{"compound": "TbBi2O4Br", "space_group": "#123", "method": "DFT-r2SCAN", "E_f [eV atom⁻¹]": -2.2}
{"compound": "K2ZrTe3", "space_group": "#14", "method": "r2SCAN+rVV10", "E_f [eV atom⁻¹]": -1.2}
{"compound": "Cd3ZnS4", "space_group": "P-43m", "method": "DFT-r2SCAN", "E_f [eV atom⁻¹]": -0.8}
{"compound": "Pb3Tb14Se24", "space_group": "#5", "method": "r2SCAN+rVV10", "E_f [eV atom⁻¹]": -1.9}
{"compound": "cubic Mg2Ge", "method": "DFT-r2SCAN", "E_f [eV atom⁻¹]": -0.4, "experimental value": "formation enthalpy = -114 kJ/mol"}
{"compound": "Pa3Mn2Al3", "space_group": "C2/m", "method": "DFT-r2SCAN", "E_f [eV atom⁻¹]": -0.2}
{"compound": "CrHf14ZrO32", "space_group": "P1", "method": "DFT-r2SCAN", "E_f [eV atom⁻¹]": -3.7}
{"compound": "Rh2ZnB", "space_group": "#63", "method": "DFT-r2SCAN", "E_f [eV atom⁻¹]": -0.5}
{"compound": "CuSeO3", "space_group": "#2", "method": "DFT-r2SCAN", "E_f [eV atom⁻¹]": -0.8, "experimental value": "CuSeO3 (orthorhombic, Pbca): formation enthalpy = -431.5 kJ/mol (298 K)"}
{"compound": "MoMnAs2", "space_group": "#11", "method": "DFT-r2SCAN", "E_f [eV atom⁻¹]": -0.4}
{"compound": "DyCd5", "space_group": "Cmmm", "method": "DFT-r2SCAN", "E_f [eV atom⁻¹]": -0.2}
{"compound": "Dy2ThSi4", "space_group": "Immm", "method": "DFT-r2SCAN", "E_f [eV atom⁻¹]": -0.8}
{"compound": "L12 Pt3In", "method": "DFT-r2SCAN", "E_f [eV atom⁻¹]": -0.4}
{"compound": "Ru16Si15Sb", "space_group": "Fm-3m", "method": "DFT-r2SCAN", "E_f [eV atom⁻¹]": -0.6}
{"compound": "In2Ga4O9", "space_group": "#2", "method": "r2SCAN+rVV10", "E_f [eV atom⁻¹]": -2.1}
{"compound": "SrWO4", "space_group": "#14", "method": "DFT-r2SCAN", "E_f [eV atom⁻¹]": -2.8, "experimental value": "SrWO4 (I41/a): formation enthalpy = -398.3 kcal/mol (298 K)"}